BiInSe₃ [No. 160], temperature: 600, bands: hse06, doping: 19 by Boltzmann transport at a constant relaxation time (r2SCAN's bands fitted to HSE06's, with spin-orbit coupling) -> p-type Seebeck coefficient S (10¹⁹ cm⁻³, 600 K, CRTA) 299 μV K⁻¹, conductivity mass of holes (p = 10¹⁹ cm⁻³, T = 600 K) 0.46 mₑ, Nv*K* (p-type, 10¹⁹ cm⁻³, 600 K) 1.2, p-type PF_max (600 K, τ = 10 fs) 18.6 μW/(cm K²), doping-optimized p-type power factor along the most favorable axis at 600 K for a 10 fs scattering time 29.6 μW/(cm K²), ratio of the maximum p-type power factor along the best axis to the worst-axis power factor at the same carrier concentration and 600 K 3.0
Ga2SiTe [I-42d], temperature: 600, bands: hse06, doping: 19 by Boltzmann transport at a constant relaxation time (r2SCAN's bands fitted to HSE06's, with spin-orbit coupling) -> p-type Seebeck coefficient S (10¹⁹ cm⁻³, 600 K, CRTA) 334 μV K⁻¹, conductivity mass of holes (p = 10¹⁹ cm⁻³, T = 600 K) 0.42 mₑ, Nv*K* (p-type, 10¹⁹ cm⁻³, 600 K) 2.0, p-type PF_max (600 K, τ = 10 fs) 22.3 μW/(cm K²), doping-optimized p-type power factor along the most favorable axis at 600 K for a 10 fs scattering time 23.1 μW/(cm K²), ratio of the maximum p-type power factor along the best axis to the worst-axis power factor at the same carrier concentration and 600 K 1.1
Ba4VN4 [P-1], temperature: 600, bands: hse06, doping: 19 by Boltzmann transport at a constant relaxation time (r2SCAN's bands fitted to HSE06's, with spin-orbit coupling) -> p-type Seebeck coefficient S (10¹⁹ cm⁻³, 600 K, CRTA) 336 μV K⁻¹, conductivity mass of holes (p = 10¹⁹ cm⁻³, T = 600 K) 1.40 mₑ, Nv*K* (p-type, 10¹⁹ cm⁻³, 600 K) 1.4, p-type PF_max (600 K, τ = 10 fs) 15.6 μW/(cm K²), doping-optimized p-type power factor along the most favorable axis at 600 K for a 10 fs scattering time 35.2 μW/(cm K²), ratio of the maximum p-type power factor along the best axis to the worst-axis power factor at the same carrier concentration and 600 K 16.0
SrCa(O₂)₂ [No. 123], temperature: 600, bands: hse06, doping: 19 by Boltzmann transport at a constant relaxation time (r2SCAN's bands fitted to HSE06's, with spin-orbit coupling) -> p-type Seebeck coefficient S (10¹⁹ cm⁻³, 600 K, CRTA) 596 μV K⁻¹, conductivity mass of holes (p = 10¹⁹ cm⁻³, T = 600 K) 2.56 mₑ, Nv*K* (p-type, 10¹⁹ cm⁻³, 600 K) 2.8, p-type PF_max (600 K, τ = 10 fs) 47.3 μW/(cm K²), doping-optimized p-type power factor along the most favorable axis at 600 K for a 10 fs scattering time 84.2 μW/(cm K²), ratio of the maximum p-type power factor along the best axis to the worst-axis power factor at the same carrier concentration and 600 K 2.9
Cu₂HgSiS₄ [No. 121], temperature: 600, bands: hse06, doping: 19 by Boltzmann transport at a constant relaxation time (r2SCAN's bands fitted to HSE06's, with spin-orbit coupling) -> p-type Seebeck coefficient S (10¹⁹ cm⁻³, 600 K, CRTA) 527 μV K⁻¹, conductivity mass of holes (p = 10¹⁹ cm⁻³, T = 600 K) 1.04 mₑ, Nv*K* (p-type, 10¹⁹ cm⁻³, 600 K) 5.0, p-type PF_max (600 K, τ = 10 fs) 63.5 μW/(cm K²), doping-optimized p-type power factor along the most favorable axis at 600 K for a 10 fs scattering time 72.5 μW/(cm K²), ratio of the maximum p-type power factor along the best axis to the worst-axis power factor at the same carrier concentration and 600 K 1.6
ZnCN2 [I-42d], temperature: 600, bands: hse06, doping: 19 by Boltzmann transport at a constant relaxation time (r2SCAN's bands fitted to HSE06's, with spin-orbit coupling) -> p-type Seebeck coefficient S (10¹⁹ cm⁻³, 600 K, CRTA) 579 μV K⁻¹, conductivity mass of holes (p = 10¹⁹ cm⁻³, T = 600 K) 2.25 mₑ, Nv*K* (p-type, 10¹⁹ cm⁻³, 600 K) 2.8, p-type PF_max (600 K, τ = 10 fs) 41.9 μW/(cm K²), doping-optimized p-type power factor along the most favorable axis at 600 K for a 10 fs scattering time 85.5 μW/(cm K²), ratio of the maximum p-type power factor along the best axis to the worst-axis power factor at the same carrier concentration and 600 K 4.2
TlBiSe₂ [No. 166], temperature: 600, bands: hse06, doping: 19 by Boltzmann transport at a constant relaxation time (r2SCAN's bands fitted to HSE06's, with spin-orbit coupling) -> p-type Seebeck coefficient S (10¹⁹ cm⁻³, 600 K, CRTA) 222 μV K⁻¹, conductivity mass of holes (p = 10¹⁹ cm⁻³, T = 600 K) 0.24 mₑ, Nv*K* (p-type, 10¹⁹ cm⁻³, 600 K) 1.5, p-type PF_max (600 K, τ = 10 fs) 41.4 μW/(cm K²), doping-optimized p-type power factor along the most favorable axis at 600 K for a 10 fs scattering time 43.5 μW/(cm K²), ratio of the maximum p-type power factor along the best axis to the worst-axis power factor at the same carrier concentration and 600 K 1.2
As₂TeSe₂ [No. 12], temperature: 600, bands: hse06, doping: 19 by Boltzmann transport at a constant relaxation time (r2SCAN's bands fitted to HSE06's, with spin-orbit coupling) -> p-type Seebeck coefficient S (10¹⁹ cm⁻³, 600 K, CRTA) 431 μV K⁻¹, conductivity mass of holes (p = 10¹⁹ cm⁻³, T = 600 K) 0.85 mₑ, Nv*K* (p-type, 10¹⁹ cm⁻³, 600 K) 2.2, p-type PF_max (600 K, τ = 10 fs) 23.9 μW/(cm K²), doping-optimized p-type power factor along the most favorable axis at 600 K for a 10 fs scattering time 27.7 μW/(cm K²), ratio of the maximum p-type power factor along the best axis to the worst-axis power factor at the same carrier concentration and 600 K 1.8
Cu₂CdGeTeS₃ [No. 8], temperature: 600, bands: hse06, doping: 19 by Boltzmann transport at a constant relaxation time (r2SCAN's bands fitted to HSE06's, with spin-orbit coupling) -> p-type Seebeck coefficient S (10¹⁹ cm⁻³, 600 K, CRTA) 450 μV K⁻¹, conductivity mass of holes (p = 10¹⁹ cm⁻³, T = 600 K) 0.77 mₑ, Nv*K* (p-type, 10¹⁹ cm⁻³, 600 K) 3.2, p-type PF_max (600 K, τ = 10 fs) 38.5 μW/(cm K²), doping-optimized p-type power factor along the most favorable axis at 600 K for a 10 fs scattering time 72.6 μW/(cm K²), ratio of the maximum p-type power factor along the best axis to the worst-axis power factor at the same carrier concentration and 600 K 4.3
Si₂TeSe₂ [No. 9], temperature: 600, bands: hse06, doping: 19 by Boltzmann transport at a constant relaxation time (r2SCAN's bands fitted to HSE06's, with spin-orbit coupling) -> p-type Seebeck coefficient S (10¹⁹ cm⁻³, 600 K, CRTA) 452 μV K⁻¹, conductivity mass of holes (p = 10¹⁹ cm⁻³, T = 600 K) 1.19 mₑ, Nv*K* (p-type, 10¹⁹ cm⁻³, 600 K) 1.7, p-type PF_max (600 K, τ = 10 fs) 20.5 μW/(cm K²), doping-optimized p-type power factor along the most favorable axis at 600 K for a 10 fs scattering time 30.7 μW/(cm K²), ratio of the maximum p-type power factor along the best axis to the worst-axis power factor at the same carrier concentration and 600 K 7.1